Boltzmann equation in r2SCAN gives Cu3Al3SiSe8 (P-4) a κ_ph anisotropy ratio (max/min, 300 K, r2SCAN-BTE) of 1.09, a lowest directional κ_L at 300 K (r2SCAN, phonon BTE) of 4.90 W m-1 K-1, a mean relative phonon linewidth at 300 K (r2SCAN) of 1.6 % and a Tr(κ_L)/3 at 300 K from DFT (r2SCAN) and the Boltzmann transport equation of 5.04 W m-1 K-1. DFT-r2SCAN gives Ag2SiO3 (silver metasilicate) (P2_12_12_1) a magnetic moment of 0.0 μ_B/atom. DFT-HSE06 predicts that Hg2SnSiAs4 (I-4) has a ΔH_f of -0.1 eV per atom. Meep, on r2SCAN gives UNi2Si2 (I4/mmm) a WGP ER (λ = 365 nm) of 23.0 dB and a wire-grid polarizer transmittance at 365 nm of 67 %. r2SCAN+U gives trirutile LiFe2F6 (P4_2nm) a shear modulus of elasticity of 35 GPa and an elastic modulus (E) of 91 GPa. PBEsol+DMFT at 600 K with no U on the anions predicts that Sr2YFe2AlO7 (Ima2) has a photon energy at α = 5 × 10⁴ cm⁻¹ for an insulator in DMFT of 3.0 eV, an α_DMFT(λ = 633 nm) of 1.0 per μm, a DMFT reflectance at 633 nm of 13 %, an E_g (paramagnetic, DMFT optics) of 1.0 eV and an α_sol (200 nm film, DMFT) of 22 %. HSE06 with spin-orbit coupling where it matters, averaged at 300 K, over all directions predicts that BeSnAsP (Cc) has a ⟨m_h*⟩ (HSE06) of 0.296 mₑ. r2SCAN+rVV10 gives ErAsSe (Pnma) a phonon mean-free-path at a normalised accumulated thermal conductivity of 0.5 at 300 K (Peierls–Boltzmann equation, r²SCAN) of 19.3 nm, a four-phonon (4ph) share of scattering among the phonons responsible for heat transport at 300 K from the Peierls–Boltzmann equation in r2SCAN of 8.5 % and an increase in lattice thermal conductivity on isotopic purification at 300 K (dispersion-corrected r2SCAN) of 2.4 %. DFT-r2SCAN gives DyMn6Sn6 (P6/mmm) a shear modulus of elasticity of 50 GPa and an elastic modulus (E) of 119 GPa. DFT-r2SCAN predicts that BaHfSi3O9 (P-6c2) has a ΔH_f of -3.3 eV per atom. Kwant, on bands from HSE06 with spin-orbit coupling predicts that chalcopyrite magnesium silicon phosphide (I-42d) has a peak tunnelling current density under forward bias of -2.31 log₁₀ of A/cm², a tunneling resistance-area product (RA) at zero bias of 0.6 log₁₀ of Ω cm² and a reverse tunneling current at V_R = 0.3 V of -0.5 log₁₀ of A/cm². DFT-PBEsol predicts that Lu2AgHg (Fm-3m) has a ΔH_f of -0.4 eV per atom. r2SCAN+U gives CdNi2TeO6 (R3) a B_0 of 163 GPa. DFT-r2SCAN gives Gd2W3O12 (Pbcn) (remark: the magnetic order is undecided) a magnetic moment of 0.0 μ_B/atom. DFT-r2SCAN predicts that Mg2GaSbO6 (R3) has an ε_∞ of 3.45, a lowest zone-center optical phonon frequency of 170 cm⁻¹, a wavenumber of the highest vibrational mode at the Brillouin zone center with TO–LO splitting of 742 cm⁻¹ and a mean infrared-active phonon frequency of 350 cm⁻¹. DFT-r2SCAN gives Ga2GeTe (I-42d) a ΔH_f of -0.2 eV per atom.